DFT-r2SCAN predicts that Ge2Ir2O3 (P-1, No. 2) has a ρ_calc of 9.63 g/cm^3, an energy relative to competing phases of 219 meV/atom, a cohesion energy of 5.36 eV atom⁻¹ and a total density of states (TDOS) at EF of 0.31 per eV per atom.
DFT-r2SCAN predicts that BiLa3Se3 (P213, No. 198) has a ρ_calc of 7.02 g/cm^3, an energy relative to competing phases of 33 meV/atom and a cohesion energy of 5.11 eV atom⁻¹.
r2SCAN+D4 predicts that As3O15Ta2V (Cc, No. 9) has a ρ_calc of 5.37 g/cm^3 and an energy relative to competing phases of 9 meV/atom.
DFT-r2SCAN gives C6Pb2ScZr6 (R-3m, No. 166) a ρ_calc of 7.63 g/cm^3, an energy relative to competing phases of 107 meV/atom, a cohesion energy of 6.74 eV atom⁻¹ and a total density of states (TDOS) at EF of 0.28 per eV per atom.
DFT-r2SCAN predicts that CaCl2-type O2Pt has a ρ_calc of 11.73 g/cm^3, an energy relative to competing phases of -171 meV/atom and a cohesion energy of 4.41 eV atom⁻¹. Experimentally, O2Pt (P-3m1) has a density of 10.2 g/cm³.
r2SCAN+U gives Al2Be2GeNiO8 (P21/c, No. 14) a ρ_calc of 4.61 g/cm^3.
DFT-r2SCAN predicts that Zr26Ni27Sn26Sb (F-43m) has a ρ_calc of 7.73 g/cm^3, an energy relative to competing phases of 35 meV/atom and a cohesion energy of 5.22 eV atom⁻¹.
DFT-r2SCAN predicts that TiRhAs (Pnma) has a ρ_calc of 8.36 g/cm^3, an energy relative to competing phases of 53 meV/atom, a cohesion energy of 5.28 eV atom⁻¹ and a total density of states (TDOS) at EF of 0.14 per eV per atom.
r2SCAN+D3 gives ZrI3 (P63/mcm) a ρ_calc of 5.12 g/cm^3 and an energy relative to competing phases of 6 meV/atom. In the lab, it shows a density of 5.18 g/cm³ (hexagonal).
DFT-r2SCAN predicts that Bi7NaO24PbSi6 (P3, No. 143) has a ρ_calc of 6.63 g/cm^3, an energy relative to competing phases of 47 meV/atom and a cohesion energy of 5.11 eV atom⁻¹.
DFT-r2SCAN gives Ag14Sb12O37 (P1) a ρ_calc of 7.02 g/cm^3, an energy relative to competing phases of 32 meV/atom and a cohesion energy of 3.86 eV atom⁻¹.
DFT-r2SCAN predicts that Hf3Sn7O20 (P2/m) has a ρ_calc of 7.63 g/cm^3, an energy relative to competing phases of 13 meV/atom and a cohesion energy of 5.73 eV atom⁻¹.
DFT-r2SCAN gives Ge3Re5 (I4/mcm, No. 140) a ρ_calc of 16.30 g/cm^3, a cohesion energy of 5.79 eV atom⁻¹ and a total density of states (TDOS) at EF of 0.687 per eV per atom.
DFT-r2SCAN gives AuHfPd2 (I4/mmm, No. 139) a ρ_calc of 14.82 g/cm^3, an energy relative to competing phases of 3 meV/atom, a cohesion energy of 5.26 eV atom⁻¹ and a total density of states (TDOS) at EF of 0.30 per eV per atom.
DFT-PBEsol gives PdW (Pmma, No. 51) a ρ_calc of 16.23 g/cm^3, an energy relative to competing phases of 116 meV/atom and a total density of states (TDOS) at EF of 0.65 per eV per atom.
DFT-r2SCAN predicts that Sr2HfSiO6 (Fm-3m) has a ρ_calc of 6.85 g/cm^3, an energy relative to competing phases of 80 meV/atom and a cohesion energy of 6.55 eV atom⁻¹.
DFT-r2SCAN predicts that As6CaLa4NaPt6 (C2, No. 5) has a ρ_calc of 9.28 g/cm^3, an energy relative to competing phases of 24 meV/atom, a cohesion energy of 5.16 eV atom⁻¹ and a total density of states (TDOS) at EF of 0.37 per eV per atom.
r2SCANh gives CeO48PoSr23Te7 (P1, No. 1) a ρ_calc of 5.58 g/cm^3 and an energy relative to competing phases of 33 meV/atom.
r2SCAN+U gives Mn3MoO6 (R-3, No. 148) a ρ_calc of 5.03 g/cm^3 and an energy relative to competing phases of 63 meV/atom.
DFT-r2SCAN gives BaCaCsH3S (P4/nmm, No. 129) a ρ_calc of 3.46 g/cm^3, an energy relative to competing phases of 16 meV/atom and a cohesion energy of 3.16 eV atom⁻¹.
r2SCAN+rVV10 predicts that ordered Mg0.25Zn0.75 (P63/mmc, No. 194) has a ρ_calc of 5.96 g/cm^3, an energy relative to competing phases of 70 meV/atom, a cohesion energy of 1.77 eV atom⁻¹ and a total density of states (TDOS) at EF of 0.23 per eV per atom.
r2SCAN+rVV10 predicts that GdHg30LiS24Se8 (P1, No. 1) has a ρ_calc of 7.57 g/cm^3, an energy relative to competing phases of 64 meV/atom and a cohesion energy of 2.23 eV atom⁻¹.
DFT-r2SCAN gives C40Si39Ti (Pm, No. 6) a ρ_calc of 3.24 g/cm^3, an energy relative to competing phases of 29 meV/atom and a cohesion energy of 6.43 eV atom⁻¹.
DFT-r2SCAN gives Cs2GdH6Na (Fm-3m, No. 225) a ρ_calc of 3.73 g/cm^3 and a cohesion energy of 2.39 eV atom⁻¹.
r2SCAN+U gives MnSO4 (Cmcm) a ρ_calc of 3.44 g/cm^3 and an energy relative to competing phases of -130 meV/atom. Experimentally, MnSO4 (Cmcm) has a density of 3.46 g/cm³ (α, X-ray density, from lattice constants).
r2SCANh gives ordered Ba0.125Ca0.875WO4 (P-4, No. 81) a ρ_calc of 6.20 g/cm^3 and an energy relative to competing phases of 14 meV/atom.
DFT-r2SCAN predicts that B4GaSiTa4 (P2/c, No. 13) has a ρ_calc of 12.30 g/cm^3, an energy relative to competing phases of 64 meV/atom, a cohesion energy of 7.02 eV atom⁻¹ and a total density of states (TDOS) at EF of 0.16 per eV per atom.
r2SCAN+rVV10 gives Ba2N (P-3m1) a ρ_calc of 4.62 g/cm^3, a cohesion energy of 3.72 eV atom⁻¹ and a total density of states (TDOS) at EF of 0.596 per eV per atom.
DFT-r2SCAN predicts that In2Ni (I4/mcm, No. 140) has a ρ_calc of 8.62 g/cm^3, an energy relative to competing phases of 55 meV/atom, a cohesion energy of 3.29 eV atom⁻¹ and a total density of states (TDOS) at EF of 0.45 per eV per atom.
DFT-r2SCAN predicts that C2CuTi3 (P63/mmc, No. 194) has a ρ_calc of 5.32 g/cm^3, an energy relative to competing phases of 94 meV/atom, a cohesion energy of 6.19 eV atom⁻¹ and a total density of states (TDOS) at EF of 0.60 per eV per atom.
DFT-r2SCAN predicts that Ba2NbO6Tl (Fm-3m, No. 225) has a ρ_calc of 7.40 g/cm^3, an energy relative to competing phases of -25 meV/atom and a cohesion energy of 5.56 eV atom⁻¹.
r2SCAN+rVV10 predicts that AcS (Fm-3m) has a ρ_calc of 7.68 g/cm^3, an energy relative to competing phases of -103 meV/atom, a cohesion energy of 5.79 eV atom⁻¹ and a total density of states (TDOS) at EF of 0.53 per eV per atom.